Relaxed structures from a DFT study of SiH3CH3 adsorbed on Si-terminated tetragonal MoSi2(112) precovered with 5.6 I per nm²

They can include metastable forms and reference structures, such as a clean host or a free molecule. Learned potentials proposed many of the starting structures, and made any amorphous part.

A slab (CH6I7Mo24Si61), relaxed in rev-vdW-DF2 with the first 48 atoms held:
99
Lattice="12.8556 0 0 -3.222 9.6417 0 0 0 30" pbc="T T F"
Si 3.178 3.18 6
Si 9.606 3.18 6
Si -0.039 6.394 6
Si 6.389 6.394 6
Si 3.172 9.608 6
Si 9.6 9.608 6
Si 5.609 2.397 6.673
Si 12.036 2.397 6.673
Si 2.392 5.611 6.673
Si 8.82 5.611 6.673
Si -0.825 8.825 6.673
Si 5.603 8.825 6.673
Mo 1.581 1.583 7.321
Mo 8.009 1.583 7.321
Mo 4.793 4.797 7.321
Mo 11.22 4.797 7.321
Mo 1.576 8.011 7.321
Mo 8.004 8.011 7.321
Si 3.982 0.769 7.968
Si 10.41 0.769 7.968
Si 0.765 3.983 7.968
Si 7.193 3.983 7.968
Si 3.977 7.197 7.968
Si 10.404 7.197 7.968
Si 3.196 3.199 8.641
Si 9.624 3.199 8.641
Si -0.02 6.413 8.641
Si 6.407 6.413 8.641
Si 3.191 9.627 8.641
Si 9.619 9.627 8.641
Mo 5.597 2.385 9.289
Mo 12.024 2.385 9.289
Mo 2.38 5.599 9.289
Mo 8.808 5.599 9.289
Mo -0.836 8.813 9.289
Mo 5.591 8.813 9.289
Si 1.57 1.571 9.937
Si 7.997 1.571 9.937
Si 4.781 4.785 9.937
Si 11.209 4.785 9.937
Si 1.564 7.999 9.937
Si 7.992 7.999 9.937
Si 4 0.787 10.609
Si 10.428 0.787 10.609
Si 0.784 4.001 10.609
Si 7.212 4.001 10.609
Si 3.995 7.215 10.609
Si 10.423 7.215 10.609
Mo 3.198 3.177 11.25
Mo -0.028 6.406 11.233
Mo 6.409 6.415 11.239
Mo 9.618 9.62 11.244
Mo 9.634 3.197 11.26
Mo 3.172 9.626 11.263
Si 5.604 2.398 11.868
Si 12.051 2.401 11.88
Si 2.361 5.621 11.891
Si 8.828 5.607 11.866
Si 5.626 8.83 11.859
Si -0.881 8.87 11.857
Si -1.6 4.816 12.649
Si 1.681 7.964 12.637
Si 4.808 4.79 12.739
Si 8.002 7.997 12.749
Si 1.566 1.564 12.767
Si 8.031 1.577 12.78
Mo 10.446 0.79 13.122
Mo 7.226 4.012 13.108
Mo 4.041 7.224 13.128
Mo 4.04 0.829 13.244
Mo 0.813 4.003 13.163
Mo 10.417 7.196 13.153
Si 3.217 3.152 13.804
Si 6.398 6.365 13.833
Si 9.642 3.178 13.854
Si 9.597 9.511 13.876
Si 3.232 9.555 13.851
Si -0.256 8.175 14.05
Si -0.61 2.243 14.475
Si 5.943 2.312 14.458
Si 2.752 5.447 14.473
Si 8.813 5.642 14.477
Si -0.306 5.871 14.481
Si 5.74 8.82 14.468
I 3.283 0.161 15.992
I 6.101 2.384 16.946
I 3.155 5.382 16.934
I 8.329 5.79 16.933
I -0.722 5.872 16.942
I -0.499 1.958 16.962
I 5.706 8.928 16.952
H -2.284 8.646 18.142
H 8.479 8.642 19.365
Si 9.966 8.592 19.505
H 10.178 6.136 19.868
H 0.77 0.169 20.255
C 10.502 7.036 20.41
H -1.258 6.997 20.507
H 10.071 6.999 21.42

A slab (CH6I7Mo24Si61), relaxed in rev-vdW-DF2 with the first 48 atoms held:
99
Lattice="12.8556 0 0 -3.222 9.6417 0 0 0 30" pbc="T T F"
Si 3.178 3.18 6
Si 9.606 3.18 6
Si -0.039 6.394 6
Si 6.389 6.394 6
Si 3.172 9.608 6
Si 9.6 9.608 6
Si 5.609 2.397 6.673
Si 12.036 2.397 6.673
Si 2.392 5.611 6.673
Si 8.82 5.611 6.673
Si -0.825 8.825 6.673
Si 5.603 8.825 6.673
Mo 1.581 1.583 7.321
Mo 8.009 1.583 7.321
Mo 4.793 4.797 7.321
Mo 11.22 4.797 7.321
Mo 1.576 8.011 7.321
Mo 8.004 8.011 7.321
Si 3.982 0.769 7.968
Si 10.41 0.769 7.968
Si 0.765 3.983 7.968
Si 7.193 3.983 7.968
Si 3.977 7.197 7.968
Si 10.404 7.197 7.968
Si 3.196 3.199 8.641
Si 9.624 3.199 8.641
Si -0.02 6.413 8.641
Si 6.407 6.413 8.641
Si 3.191 9.627 8.641
Si 9.619 9.627 8.641
Mo 5.597 2.385 9.289
Mo 12.024 2.385 9.289
Mo 2.38 5.599 9.289
Mo 8.808 5.599 9.289
Mo -0.836 8.813 9.289
Mo 5.591 8.813 9.289
Si 1.57 1.571 9.937
Si 7.997 1.571 9.937
Si 4.781 4.785 9.937
Si 11.209 4.785 9.937
Si 1.564 7.999 9.937
Si 7.992 7.999 9.937
Si 4 0.787 10.609
Si 10.428 0.787 10.609
Si 0.784 4.001 10.609
Si 7.212 4.001 10.609
Si 3.995 7.215 10.609
Si 10.423 7.215 10.609
Mo 3.186 9.618 11.242
Mo 9.616 9.63 11.25
Mo 3.198 3.198 11.261
Mo 9.627 3.204 11.253
Mo -0.014 6.403 11.296
Mo 6.401 6.403 11.255
Si 5.614 2.394 11.873
Si 12.039 2.412 11.869
Si 8.826 5.608 11.863
Si -0.818 8.844 11.866
Si 5.601 8.837 11.857
Si 2.382 5.6 11.985
Si 4.856 4.769 12.588
Si 1.569 1.592 12.698
Si 1.629 8.042 12.717
Si 7.977 8.004 12.731
Si 8.005 1.56 12.75
Si 11.209 4.8 12.766
Mo 4.016 0.821 13.139
Mo 10.432 0.792 13.12
Mo 7.239 3.998 13.138
Mo 4.06 7.227 13.146
Mo 10.382 7.242 13.113
Mo 0.77 3.941 13.179
Si 9.608 3.149 13.839
Si -0.186 6.73 13.808
Si 9.559 9.588 13.828
Si 3.175 3.147 13.86
Si 6.422 6.34 13.852
Si 3.215 9.529 13.853
Si 5.923 2.208 14.482
Si -0.778 2.332 14.479
Si 8.918 5.62 14.473
Si 5.843 8.74 14.464
Si -0.964 9.116 14.493
Si 3.566 5.386 14.718
I 0.699 5.353 15.732
I 6.262 1.746 16.931
I 6.07 8.674 16.94
I 11.995 2.203 16.989
I 9.025 5.526 16.966
I -0.949 9.051 16.991
I 4.346 5.044 17.065
H 2.39 7.89 17.495
H 0.128 6.451 19.001
Si 2.243 7.781 18.977
H 1.552 5.382 19.105
C 1.128 6.339 19.445
H 1.666 9.062 19.49
H 3.601 7.603 19.576
H 1.007 6.283 20.537

A slab (CH6I7Mo24Si61), relaxed in rev-vdW-DF2 with the first 48 atoms held:
99
Lattice="12.8556 0 0 -3.222 9.6417 0 0 0 30" pbc="T T F"
Si 3.178 3.18 6
Si 9.606 3.18 6
Si -0.039 6.394 6
Si 6.389 6.394 6
Si 3.172 9.608 6
Si 9.6 9.608 6
Si 5.609 2.397 6.673
Si 12.036 2.397 6.673
Si 2.392 5.611 6.673
Si 8.82 5.611 6.673
Si -0.825 8.825 6.673
Si 5.603 8.825 6.673
Mo 1.581 1.583 7.321
Mo 8.009 1.583 7.321
Mo 4.793 4.797 7.321
Mo 11.22 4.797 7.321
Mo 1.576 8.011 7.321
Mo 8.004 8.011 7.321
Si 3.982 0.769 7.968
Si 10.41 0.769 7.968
Si 0.765 3.983 7.968
Si 7.193 3.983 7.968
Si 3.977 7.197 7.968
Si 10.404 7.197 7.968
Si 3.196 3.199 8.641
Si 9.624 3.199 8.641
Si -0.02 6.413 8.641
Si 6.407 6.413 8.641
Si 3.191 9.627 8.641
Si 9.619 9.627 8.641
Mo 5.597 2.385 9.289
Mo 12.024 2.385 9.289
Mo 2.38 5.599 9.289
Mo 8.808 5.599 9.289
Mo -0.836 8.813 9.289
Mo 5.591 8.813 9.289
Si 1.57 1.571 9.937
Si 7.997 1.571 9.937
Si 4.781 4.785 9.937
Si 11.209 4.785 9.937
Si 1.564 7.999 9.937
Si 7.992 7.999 9.937
Si 4 0.787 10.609
Si 10.428 0.787 10.609
Si 0.784 4.001 10.609
Si 7.212 4.001 10.609
Si 3.995 7.215 10.609
Si 10.423 7.215 10.609
Mo 3.195 3.192 11.241
Mo 3.183 9.62 11.233
Mo 9.619 9.629 11.239
Mo 9.605 3.199 11.263
Mo -0.01 6.411 11.262
Mo 6.409 6.391 11.252
Si -0.795 2.402 11.859
Si 5.551 2.444 11.858
Si 2.406 5.615 11.88
Si 8.815 5.612 11.867
Si -0.816 8.82 11.866
Si 5.571 8.834 11.891
Si 8.117 1.536 12.633
Si 1.611 8.03 12.648
Si 1.578 1.569 12.748
Si 8.018 8.004 12.738
Si 4.777 4.776 12.771
Si 11.243 4.792 12.782
Mo 10.474 0.797 13.128
Mo 0.804 4.004 13.124
Mo 10.436 7.227 13.107
Mo 3.994 0.768 13.152
Mo 7.251 4.041 13.245
Mo 4.023 7.218 13.164
Si 6.427 6.367 13.808
Si 9.603 9.584 13.833
Si 3.177 3.078 13.872
Si 9.664 3.133 13.85
Si -0.006 6.394 13.858
Si 6.187 1.727 14.043
Si -0.699 2.411 14.468
Si 2.628 5.437 14.475
Si 9.135 5.543 14.456
Si 5.954 8.666 14.473
Si -0.856 8.881 14.475
Si 2.885 9.066 14.496
I 6.529 3.34 15.994
I 9.278 5.648 16.942
I 6.324 8.631 16.937
I -1.351 9.095 16.924
I -0.773 2.548 16.953
I 2.81 5.107 16.958
I 2.435 9.05 16.951
H -0.208 6.067 18.405
C -0.315 5.984 19.496
H -0.134 4.936 19.777
H -1.354 6.233 19.757
H 2.298 6.78 20.049
H 0.65 8.55 19.986
Si 0.883 7.127 20.381
H 0.712 7.023 21.861

A slab (CH6I7Mo24Si61), relaxed in rev-vdW-DF2 with the first 48 atoms held:
99
Lattice="12.8556 0 0 -3.222 9.6417 0 0 0 30" pbc="T T F"
Si 3.178 3.18 6
Si 9.606 3.18 6
Si -0.039 6.394 6
Si 6.389 6.394 6
Si 3.172 9.608 6
Si 9.6 9.608 6
Si 5.609 2.397 6.673
Si 12.036 2.397 6.673
Si 2.392 5.611 6.673
Si 8.82 5.611 6.673
Si -0.825 8.825 6.673
Si 5.603 8.825 6.673
Mo 1.581 1.583 7.321
Mo 8.009 1.583 7.321
Mo 4.793 4.797 7.321
Mo 11.22 4.797 7.321
Mo 1.576 8.011 7.321
Mo 8.004 8.011 7.321
Si 3.982 0.769 7.968
Si 10.41 0.769 7.968
Si 0.765 3.983 7.968
Si 7.193 3.983 7.968
Si 3.977 7.197 7.968
Si 10.404 7.197 7.968
Si 3.196 3.199 8.641
Si 9.624 3.199 8.641
Si -0.02 6.413 8.641
Si 6.407 6.413 8.641
Si 3.191 9.627 8.641
Si 9.619 9.627 8.641
Mo 5.597 2.385 9.289
Mo 12.024 2.385 9.289
Mo 2.38 5.599 9.289
Mo 8.808 5.599 9.289
Mo -0.836 8.813 9.289
Mo 5.591 8.813 9.289
Si 1.57 1.571 9.937
Si 7.997 1.571 9.937
Si 4.781 4.785 9.937
Si 11.209 4.785 9.937
Si 1.564 7.999 9.937
Si 7.992 7.999 9.937
Si 4 0.787 10.609
Si 10.428 0.787 10.609
Si 0.784 4.001 10.609
Si 7.212 4.001 10.609
Si 3.995 7.215 10.609
Si 10.423 7.215 10.609
Mo 3.186 9.619 11.242
Mo 3.197 3.198 11.261
Mo 9.628 3.204 11.253
Mo -0.014 6.403 11.294
Mo 6.401 6.403 11.255
Mo 9.617 9.631 11.25
Si 5.614 2.394 11.871
Si 12.039 2.412 11.869
Si 8.826 5.608 11.863
Si -0.817 8.844 11.866
Si 5.602 8.836 11.858
Si 2.382 5.6 11.984
Si 4.856 4.769 12.59
Si 1.569 1.592 12.697
Si 8.005 1.56 12.75
Si 1.626 8.041 12.719
Si 7.978 8.004 12.732
Si 11.208 4.799 12.766
Mo 4.015 0.821 13.139
Mo 10.432 0.792 13.121
Mo 7.239 3.998 13.136
Mo 4.059 7.227 13.146
Mo 10.383 7.241 13.112
Mo 0.77 3.943 13.181
Si 9.609 3.148 13.84
Si -0.187 6.715 13.806
Si 9.563 9.586 13.829
Si 3.175 3.145 13.859
Si 6.422 6.34 13.852
Si 3.215 9.53 13.852
Si 5.92 2.211 14.477
Si -0.77 2.324 14.479
Si 8.921 5.615 14.472
Si 5.843 8.739 14.465
Si -0.955 9.104 14.491
Si 3.554 5.385 14.714
I 0.691 5.357 15.744
I 6.273 1.773 16.927
I 6.076 8.669 16.942
I 12.014 2.184 16.988
I 9.024 5.519 16.964
I -0.934 8.994 16.989
I 4.309 5.048 17.067
H 2.571 8.058 17.659
H 1.249 6.684 19.148
Si 2.305 7.745 19.094
H 4.115 0.108 19.586
H 3.552 7.185 19.699
C 1.77 9.273 20.047
H 5.803 0.373 20.073
H 1.516 9.014 21.085

A slab (CH6I7Mo24Si61), relaxed in rev-vdW-DF2 with the first 48 atoms held:
99
Lattice="12.8556 0 0 -3.222 9.6417 0 0 0 30" pbc="T T F"
Si 3.178 3.18 6
Si 9.606 3.18 6
Si -0.039 6.394 6
Si 6.389 6.394 6
Si 3.172 9.608 6
Si 9.6 9.608 6
Si 5.609 2.397 6.673
Si 12.036 2.397 6.673
Si 2.392 5.611 6.673
Si 8.82 5.611 6.673
Si -0.825 8.825 6.673
Si 5.603 8.825 6.673
Mo 1.581 1.583 7.321
Mo 8.009 1.583 7.321
Mo 4.793 4.797 7.321
Mo 11.22 4.797 7.321
Mo 1.576 8.011 7.321
Mo 8.004 8.011 7.321
Si 3.982 0.769 7.968
Si 10.41 0.769 7.968
Si 0.765 3.983 7.968
Si 7.193 3.983 7.968
Si 3.977 7.197 7.968
Si 10.404 7.197 7.968
Si 3.196 3.199 8.641
Si 9.624 3.199 8.641
Si -0.02 6.413 8.641
Si 6.407 6.413 8.641
Si 3.191 9.627 8.641
Si 9.619 9.627 8.641
Mo 5.597 2.385 9.289
Mo 12.024 2.385 9.289
Mo 2.38 5.599 9.289
Mo 8.808 5.599 9.289
Mo -0.836 8.813 9.289
Mo 5.591 8.813 9.289
Si 1.57 1.571 9.937
Si 7.997 1.571 9.937
Si 4.781 4.785 9.937
Si 11.209 4.785 9.937
Si 1.564 7.999 9.937
Si 7.992 7.999 9.937
Si 4 0.787 10.609
Si 10.428 0.787 10.609
Si 0.784 4.001 10.609
Si 7.212 4.001 10.609
Si 3.995 7.215 10.609
Si 10.423 7.215 10.609
Mo 3.195 3.192 11.241
Mo 3.183 9.62 11.234
Mo 9.619 9.629 11.238
Mo 9.605 3.199 11.263
Mo -0.01 6.411 11.262
Mo 6.409 6.391 11.252
Si -0.795 2.402 11.859
Si 5.551 2.444 11.859
Si 2.406 5.614 11.88
Si 8.815 5.612 11.868
Si -0.816 8.82 11.865
Si 5.571 8.834 11.891
Si 8.117 1.536 12.633
Si 1.611 8.03 12.646
Si 1.577 1.569 12.748
Si 8.018 8.004 12.738
Si 4.777 4.776 12.772
Si 11.243 4.793 12.782
Mo 10.474 0.797 13.127
Mo 0.804 4.004 13.124
Mo 10.436 7.228 13.108
Mo 3.994 0.768 13.151
Mo 7.251 4.042 13.246
Mo 4.023 7.218 13.164
Si 9.663 3.134 13.85
Si 6.427 6.367 13.809
Si 9.601 9.585 13.833
Si 3.176 3.078 13.872
Si -0.006 6.395 13.859
Si 6.187 1.726 14.044
Si -0.703 2.415 14.468
Si 2.627 5.439 14.476
Si 9.134 5.545 14.457
Si 5.953 8.666 14.473
Si -0.86 8.889 14.474
Si 2.882 9.065 14.494
I 6.532 3.338 15.995
I 9.274 5.655 16.944
I 6.321 8.638 16.937
I -1.365 9.129 16.918
I -0.8 2.546 16.951
I 2.795 5.079 16.956
I 2.426 9.036 16.951
H -0.334 5.944 18.325
C -0.244 6.151 19.401
H 0.582 6.865 19.537
H -1.172 6.638 19.733
H 1.332 3.914 19.927
H -1.055 3.602 20.164
Si 0.064 4.573 20.367
H 0.169 4.856 21.83

A slab (CH6I7Mo24Si61), relaxed in rev-vdW-DF2 with the first 48 atoms held:
99
Lattice="12.8556 0 0 -3.222 9.6417 0 0 0 30" pbc="T T F"
Si 3.178 3.18 6
Si 9.606 3.18 6
Si -0.039 6.394 6
Si 6.389 6.394 6
Si 3.172 9.608 6
Si 9.6 9.608 6
Si 5.609 2.397 6.672
Si 12.036 2.397 6.672
Si 2.392 5.611 6.672
Si 8.82 5.611 6.672
Si -0.825 8.824 6.672
Si 5.603 8.824 6.672
Mo 1.581 1.583 7.32
Mo 8.009 1.583 7.32
Mo 4.793 4.797 7.32
Mo 11.22 4.797 7.32
Mo 1.576 8.01 7.32
Mo 8.004 8.01 7.32
Si 3.982 0.769 7.968
Si 10.41 0.769 7.968
Si 0.765 3.983 7.968
Si 7.193 3.983 7.968
Si 3.977 7.197 7.968
Si 10.404 7.197 7.968
Si 3.196 3.199 8.641
Si 9.624 3.199 8.641
Si -0.02 6.413 8.641
Si 6.407 6.413 8.641
Si 3.191 9.627 8.641
Si 9.619 9.627 8.641
Mo 5.597 2.385 9.289
Mo 12.024 2.385 9.289
Mo 2.38 5.599 9.289
Mo 8.808 5.599 9.289
Mo -0.836 8.813 9.289
Mo 5.591 8.813 9.289
Si 1.57 1.571 9.937
Si 7.997 1.571 9.937
Si 4.781 4.785 9.937
Si 11.209 4.785 9.937
Si 1.564 7.999 9.937
Si 7.992 7.999 9.937
Si 4 0.787 10.609
Si 10.428 0.787 10.609
Si 0.784 4.001 10.609
Si 7.212 4.001 10.609
Si 3.995 7.215 10.609
Si 10.423 7.215 10.609
Mo 3.186 9.619 11.242
Mo 3.198 3.2 11.264
Mo 9.628 3.204 11.253
Mo -0.015 6.403 11.293
Mo 6.401 6.403 11.255
Mo 9.617 9.63 11.251
Si 5.615 2.394 11.873
Si 12.039 2.412 11.869
Si 8.825 5.609 11.863
Si -0.817 8.844 11.866
Si 5.602 8.837 11.857
Si 2.382 5.601 11.984
Si 4.857 4.77 12.59
Si 1.569 1.592 12.698
Si 8.007 1.562 12.749
Si 1.626 8.042 12.722
Si 7.977 8.005 12.733
Si 11.208 4.798 12.764
Mo 4.014 0.822 13.137
Mo 10.433 0.792 13.12
Mo 7.239 3.998 13.138
Mo 4.058 7.227 13.144
Mo 10.383 7.241 13.113
Mo 0.77 3.941 13.18
Si 9.611 3.147 13.84
Si -0.186 6.718 13.804
Si 3.215 9.534 13.85
Si 9.564 9.585 13.832
Si 3.175 3.146 13.863
Si 6.422 6.341 13.852
Si 5.912 2.213 14.482
Si -0.766 2.32 14.478
Si 8.923 5.612 14.469
Si 5.835 8.745 14.462
Si -0.949 9.101 14.493
Si 3.555 5.389 14.717
I 0.672 5.347 15.74
I 6.205 1.769 16.94
I 6.076 8.699 16.936
I 12.039 2.161 16.985
I 8.996 5.508 16.962
I -0.854 8.993 16.99
I 4.272 5.126 17.095
H 9.019 9.269 19.29
H -2.03 6.8 19.428
H 7.81 7.251 19.858
Si 8.92 8.158 20.283
C -2.313 7.22 20.403
H -1.503 7.885 20.735
H 10.465 6.394 21.124
H 8.556 8.744 21.608
